Computed values

Task: estimate the r²SCAN result for ErNi4B (P6/mmm).
Answer: interband ε2 (0.5 eV) 80, interband ε2 (0.75 eV) 63, interband ε2 (1 eV) 46, interband ε2 (1.25 eV) 32, interband ε2 (1.5 eV) 28 and interband ε2 (2 eV) 26

Task: estimate the r²SCAN result for VPdCu (P4/nmm).
Answer: interband ε2 (0.5 eV) 80, interband ε2 (0.75 eV) 58, interband ε2 (1 eV) 40, interband ε2 (1.25 eV) 35, interband ε2 (1.5 eV) 31 and interband ε2 (2 eV) 30

Q: What does r²SCAN give for YCo2B2C (I4/mmm)?
A: The interband ε2 (3 eV) is 10 and the interband ε2 (5 eV) is 6.3.

Q: What does r²SCAN give for Zr6Zn23B (Fm-3m)?
A: The interband ε2 (0.5 eV) is 45, the interband ε2 (0.75 eV) is 42, the interband ε2 (1 eV) is 38, the interband ε2 (1.25 eV) is 38, the interband ε2 (1.5 eV) is 32 and the interband ε2 (2 eV) is 27.

Task: estimate the r²SCAN result for Ta2MoRh (P4/mmm).
Answer: interband ε2 (0.5 eV) 51, interband ε2 (0.75 eV) 39, interband ε2 (1 eV) 36, interband ε2 (1.25 eV) 33, interband ε2 (1.5 eV) 35 and interband ε2 (2 eV) 32

Q: What does r²SCAN give for Ba3Ga2Si2 (Immm)?
A: The interband ε2 (0.5 eV) is 5.6, the interband ε2 (0.75 eV) is 8.4, the interband ε2 (1 eV) is 11, the interband ε2 (1.25 eV) is 12, the interband ε2 (1.5 eV) is 12 and the interband ε2 (2 eV) is 13.

Task: estimate the r²SCAN result for Sr2AgIn7 (P-4m2).
Answer: interband ε2 (0.5 eV) 43, interband ε2 (0.75 eV) 30, interband ε2 (1 eV) 29, interband ε2 (1.25 eV) 26, interband ε2 (1.5 eV) 31 and interband ε2 (2 eV) 25

Q: What does r²SCAN give for UNH (R-3m)?
A: The interband ε2 (0.5 eV) is 31, the interband ε2 (0.75 eV) is 23, the interband ε2 (1 eV) is 13, the interband ε2 (1.25 eV) is 10, the interband ε2 (1.5 eV) is 6.5 and the interband ε2 (2 eV) is 3.6.

Q: What does r²SCAN give for Ta4W3Rh (Pmmm)?
A: The interband ε2 (0.5 eV) is 82, the interband ε2 (0.75 eV) is 54, the interband ε2 (1 eV) is 47, the interband ε2 (1.25 eV) is 44, the interband ε2 (1.5 eV) is 40 and the interband ε2 (2 eV) is 27.

Q: What does r²SCAN give for Ti4PdZn5 (P4/mmm)?
A: The interband ε2 (3 eV) is 11 and the interband ε2 (5 eV) is 6.3.

Q: What does r²SCAN give for SrCa2MgAu4 (R-3m)?
A: The interband ε2 (0.5 eV) is 75, the interband ε2 (0.75 eV) is 59, the interband ε2 (1 eV) is 41, the interband ε2 (1.25 eV) is 22, the interband ε2 (1.5 eV) is 14 and the interband ε2 (2 eV) is 11.

Task: estimate the r²SCAN result for VCr2Ru (F-43m).
Answer: interband ε2 (0.5 eV) 62, interband ε2 (0.75 eV) 53, interband ε2 (1 eV) 29, interband ε2 (1.25 eV) 32, interband ε2 (1.5 eV) 40 and interband ε2 (2 eV) 38

Task: estimate the r²SCAN result for Y5Zn4Al (P4/mmm).
Answer: interband ε2 (0.5 eV) 17, interband ε2 (0.75 eV) 9.3, interband ε2 (1 eV) 12, interband ε2 (1.25 eV) 19, interband ε2 (1.5 eV) 24 and interband ε2 (2 eV) 21

Task: estimate the r²SCAN result for Pd2TeO6 (P42/mnm).
Answer: interband ε2 (0.5 eV) 62, interband ε2 (0.75 eV) 32, interband ε2 (1 eV) 27, interband ε2 (1.25 eV) 19, interband ε2 (1.5 eV) 12 and interband ε2 (2 eV) 4.1

Task: estimate the r²SCAN result for Y2NiRh2 (Immm).
Answer: interband ε2 (0.5 eV) 56, interband ε2 (0.75 eV) 40, interband ε2 (1 eV) 30, interband ε2 (1.25 eV) 28, interband ε2 (1.5 eV) 30 and interband ε2 (2 eV) 24

Task: estimate the r²SCAN result for La2CuAu3Si4 (P-4m2).
Answer: interband ε2 (0.5 eV) 44, interband ε2 (0.75 eV) 31, interband ε2 (1 eV) 30, interband ε2 (1.25 eV) 19, interband ε2 (1.5 eV) 16 and interband ε2 (2 eV) 18

Task: estimate the r2SCAN+rVV10 result for TiNbS4 (P2/m).
Answer: interband ε2 (0.5 eV) 3.2, interband ε2 (0.75 eV) 8.3, interband ε2 (1 eV) 6.9, interband ε2 (1.25 eV) 7.2, interband ε2 (1.5 eV) 9.5 and interband ε2 (2 eV) 9.0

Task: estimate the r2SCAN+rVV10 result for BaAg2SbAs (P4/nmm).
Answer: interband ε2 (0.5 eV) 44, interband ε2 (0.75 eV) 33, interband ε2 (1 eV) 15, interband ε2 (1.25 eV) 6.9, interband ε2 (1.5 eV) 5.5 and interband ε2 (2 eV) 4.7

Task: estimate the r²SCAN result for HoZn3 (Pnma).
Answer: interband ε2 (3 eV) 15 and interband ε2 (5 eV) 7.2

Q: What does r²SCAN give for CaPdGa4 (Cmcm)?
A: The interband ε2 (0.5 eV) is 92, the interband ε2 (0.75 eV) is 62, the interband ε2 (1 eV) is 44, the interband ε2 (1.25 eV) is 34, the interband ε2 (1.5 eV) is 37 and the interband ε2 (2 eV) is 24.

Task: estimate the r2SCAN+rVV10 result for Ba2MgRh (R3m).
Answer: interband ε2 (3 eV) 8.6 and interband ε2 (5 eV) 2.5

Task: estimate the r²SCAN result for AgAuZnAl (F-43m).
Answer: interband ε2 (3 eV) 14 and interband ε2 (5 eV) 2.5

Q: What does r²SCAN give for Zr3PdCu2Al3 (P-62m)?
A: The interband ε2 (3 eV) is 12 and the interband ε2 (5 eV) is 9.2.

Q: What does r²SCAN give for Ce2Rh6P (Fm-3m)?
A: The interband ε2 (0.5 eV) is 61, the interband ε2 (0.75 eV) is 48, the interband ε2 (1 eV) is 32, the interband ε2 (1.25 eV) is 22, the interband ε2 (1.5 eV) is 23 and the interband ε2 (2 eV) is 22.

Q: What does r2SCAN+rVV10 give for K2Po5 (C2/m)?
A: The interband ε2 (3 eV) is 8.4 and the interband ε2 (5 eV) is 4.4.

Q: What does r²SCAN give for Mg2ZnGa5 (Pbam)?
A: The interband ε2 (0.5 eV) is 165, the interband ε2 (0.75 eV) is 87, the interband ε2 (1 eV) is 65, the interband ε2 (1.25 eV) is 76, the interband ε2 (1.5 eV) is 48 and the interband ε2 (2 eV) is 17.

Q: What does r²SCAN give for Mg2Cu3Ga2 (C2/m)?
A: The interband ε2 (3 eV) is 11 and the interband ε2 (5 eV) is 5.2.

Task: estimate the r²SCAN result for SrPt4ZnSb (R-3).
Answer: interband ε2 (0.5 eV) 56, interband ε2 (0.75 eV) 52, interband ε2 (1 eV) 40, interband ε2 (1.25 eV) 37, interband ε2 (1.5 eV) 31 and interband ε2 (2 eV) 27

Task: estimate the r²SCAN result for La4Ir2Ge (I-42d).
Answer: interband ε2 (0.5 eV) 61, interband ε2 (0.75 eV) 28, interband ε2 (1 eV) 24, interband ε2 (1.25 eV) 25, interband ε2 (1.5 eV) 25 and interband ε2 (2 eV) 23

Q: What does r²SCAN give for Ra2CaReO6 (Fm-3m)?
A: The interband ε2 (3 eV) is 0.48 and the interband ε2 (5 eV) is 2.8.

Task: estimate the r²SCAN result for YMg3Ag (P21/m).
Answer: interband ε2 (3 eV) 8.6 and interband ε2 (5 eV) 2.5

Q: What does r²SCAN give for Y3Au2Zn3 (Cmcm)?
A: The interband ε2 (0.5 eV) is 108, the interband ε2 (0.75 eV) is 65, the interband ε2 (1 eV) is 45, the interband ε2 (1.25 eV) is 33, the interband ε2 (1.5 eV) is 23 and the interband ε2 (2 eV) is 9.7.